Within PBEsol on rescaled r2SCAN geometries, an added carbon atom in amorphous W2N (average over simulation cells, zero-point energy not included) (remark: not checked against measurements; for H in metallic glasses such barriers are mostly above the measured ones; a learned potential made the glass) is found to have an activation energy of permeation (per atom, from diamond) of 1.97 eV. Within r²SCAN, an extra B atom in amorphous MoN (in one cell, at the highest saddle of the easiest endless path, with nearby atoms N 2.09, Mo 2.10, Mo 2.16, Mo 2.19, Mo 2.19, Mo 2.22 Å away, without zero-point energy) (remark: not checked against measurements; for H in metallic glasses such barriers are mostly above the measured ones; a learned potential made the glass) is found to have an activation energy of permeation (per atom, from α-rhombohedral B) of 1.55 eV and an energy barrier to diffusion E_diff of 1.70 eV.